Computed values

NpCuPO in P4/nmm, +2.4% uniaxial strain along [001], other dimensions held by PBEsol → average DOS within approximately ±0.2 eV of the Fermi level 1.375 states/eV per atom, spin polarization P close to the Fermi level 94.94 %, maximum spin magnetic moment on a single atom 3.217 μ_B, elastic strain energy 4.793 meV per atom, σ (uniaxial, tension positive) 4.720 GPa
MnCoB$_2$ in Pmc2$_1$, at 6 GPa by HISS → average DOS within approximately ±0.4 eV of the Fermi level 0.213 states/eV per atom, spin polarization P close to the Fermi level -10.62 %, maximum spin magnetic moment on a single atom 3.460 μ_B
NaSrPbNbO$_6$ in F$\bar{4}$3m by PBEsol → volume per atom 13.7 Å^3/atom
sodium aurate (NaAuO$_2$) in Cmcm, +1% uniaxial strain along [010] by HSE06@PBE → computed electronic band gap 2.90 eV
C$_{16}$Co$_3$CrNO$_{14}$ in P2$_1$/m by optB88-vdW → computed electronic band gap 1.53 eV
Y$_2$AlBN$_4$ in P$\bar{6}$m2 by vdW-DF3-opt1 → average DOS within approximately ±0.2 eV of the Fermi level 0.530 states/eV per atom
Nb6Pd7 in R-3m by PBEsol+DMFT → largest paramagnetic-state d-shell local moment at long times 0.416 μ_B, maximum instantaneous local moment of a d shell 1.865 μ_B, mass enhancement m*/m 1.192
In5PAs4 in Imm2, +0.75% biaxial strain in the (100) plane by r²SCAN → volume per atom 28.2 Å^3/atom
LiCuBi$_2$O$_2$S$_2$ in P$\bar{4}$m2 by LDA → volume per atom 15.6 Å^3/atom
magnesium metasilicate post-perovskite in Cmcm by PBEsol → CBM effective mass 0.38 m_0
C$_{16}$H$_{12}$N$_8$Se$_2$ in P$\bar{1}$, at 3 GPa by PET-MAD-S 1.6+D3(BJ) (machine-learned potential) → volume per atom 9.1 Å^3/atom
cesium hexafluoroosmate(V) (CsOsF$_6$) in R$\bar{3}$m, +1% uniaxial strain along [1-100] by TPSS → magnetic moment 0.38 μB per atom
oxygen (O) in P4$_2$/mnm, at 3 GPa by ωB97X → magnetic moment 1.00 μB per atom
body-centered cubic niobium, +1.6% biaxial strain in the (110) plane by r²SCAN → reflectivity R(λ = 589 nm) 54.12 %, extinction coefficient at 589 nm 3.181, n(193 nm) 0.799, extinction coefficient at 193 nm 2.956; vs observed: unstrained Nb (Im-3m): refractive index 2.82 (at 633 nm)
VFeAu4 in Cmmm by PBEsol (remark: doubtful) → average DOS within approximately ±0.4 eV of the Fermi level 0.835 states/eV per atom, Voigt–Reuss–Hill shear modulus 42.86 GPa, Young's modulus E in the Hill approximation 118.4 GPa, maximum phonon frequency at Γ (simulation cell) 255.5 cm^-1, maximum spin magnetic moment on a single atom 2.734 μ_B, VRH Poisson's ratio 0.381
V$_2$PdAg in P4/mmm by PBEsol → average DOS within approximately ±0.2 eV of the Fermi level 1.036 states/eV per atom, average v$_F$ 2.944 10⁵ m/s, Voigt–Reuss–Hill shear modulus 82.52 GPa, Young's modulus E in the Hill approximation 216.7 GPa, c$_{11}$ 249.3 GPa, c$_{12}$ 196.6 GPa
CoPt2Ni3Si6 in P4mm, -0.5% uniaxial strain along [110] by r²SCAN → volume per atom 12.5 Å^3/atom
Au$_2$In$_2$Sb in P3m1 by r²SCAN → average DOS within approximately ±0.2 eV of the Fermi level 0.376 states/eV per atom
carbon (C) in I4/mmm by vdW-DF3-opt2 → average DOS within approximately ±0.2 eV of the Fermi level 0.401 states/eV per atom, average v$_F$ 7.807 10⁵ m/s
TaMoNiAl in F$\bar{4}$3m by RPA@r²SCAN → E$_{form}$ -0.14 eV per atom
Ti3NbO8 in Cmmm by HSE06 (remark: doubtful: it includes the strain energy of another functional's geometry) → E$_{form}$ -2.78 eV per atom
RhNiAl$_2$ in Fm$\bar{3}$m by SCAN+rVV10 → average DOS within approximately ±0.2 eV of the Fermi level 0.580 states/eV per atom, average v$_F$ 5.046 10⁵ m/s
AgAuS2 in C2/m, +0.75% biaxial strain in the (010) plane by rev-vdW-DF2 → volume per atom 20.5 Å^3/atom
MgSnH$_6$ in R$\bar{3}$ by SevenNet-0 (machine-learned potential) → lowest zone-center optical phonon frequency (negative if imaginary) 168.7 cm^-1